Simulation summary

## IrRbCs₂O₆ (Fm3̄m, cubic)
PBEsol results
Hill-averaged shear modulus GH: 14.85 GPa
E_Hill: 39.44 GPa
elastic constant C11: 84.96 GPa
elastic constant C12: 14.92 GPa
elastic constant C44: 7.63 GPa

## In₂Al₅As₆Bi (R3m, rhombohedral)
MACE-MPA-0 (machine-learned potential) results
Hill-averaged shear modulus GH: 20.80 GPa
E_Hill: 56.11 GPa
elastic constant C11: 95.84 GPa
elastic constant C12: 45.35 GPa
elastic constant C13: 43.13 GPa
elastic constant C33: 101.9 GPa

## Ni₃CoRu₄ (Imm2, orthorhombic)
PET-OMat-S (machine-learned potential) results
Hill-averaged shear modulus GH: 108.7 GPa
E_Hill: 282.6 GPa
ν_VRH: 0.300
polycrystalline P-wave velocity: 5.971 km s⁻¹
shear sound speed (polycrystalline): 3.190 km s⁻¹
elastic-constant Debye temperature TD: 458.1 K

## AuSr₂SbO₆ (C2/m, monoclinic)
MACE-MPA-0 (machine-learned potential) results
Hill-averaged shear modulus GH: 36.04 GPa
E_Hill: 95.57 GPa
ν_VRH: 0.326
polycrystalline P-wave velocity: 4.598 km s⁻¹
shear sound speed (polycrystalline): 2.337 km s⁻¹
elastic-constant Debye temperature TD: 317.3 K

## Ni₃Pt₄Mo (I4/mmm, tetragonal)
PET-OMat-S (machine-learned potential) results
Hill-averaged shear modulus GH: 89.77 GPa
E_Hill: 237.8 GPa
elastic constant C11: 312.6 GPa
elastic constant C12: 195.9 GPa
elastic constant C13: 180.8 GPa
elastic constant C33: 297.3 GPa

## Au₅Mn₂Si (Pbam, orthorhombic)
PET-OMat-S (machine-learned potential) results
Hill-averaged shear modulus GH: 25.33 GPa
E_Hill: 70.62 GPa
ν_VRH: 0.394
polycrystalline P-wave velocity: 3.234 km s⁻¹
shear sound speed (polycrystalline): 1.352 km s⁻¹
elastic-constant Debye temperature TD: 177.7 K

## Ni₄RuTa (F4̄3m, cubic)
SevenNet-0 (machine-learned potential) results
Hill-averaged shear modulus GH: 67.84 GPa
E_Hill: 185.0 GPa
elastic constant C11: 290.9 GPa
elastic constant C12: 194.3 GPa
elastic constant C44: 85.14 GPa
ν_VRH: 0.364

## LuMgSn2 (P4/nmm)
PET-OMAD-S (machine-learned potential) results
Hill-averaged shear modulus GH: 26.87 GPa
E_Hill: 69.63 GPa
elastic constant C11: 85.44 GPa
elastic constant C12: 58.52 GPa
elastic constant C13: 39.96 GPa
elastic constant C33: 71.67 GPa